Calculated properties

1. CuGa2AsS2 (space group I-4m2), +1% uniaxial strain along [100]: HSE06 calculated band-gap energy 1.08 eV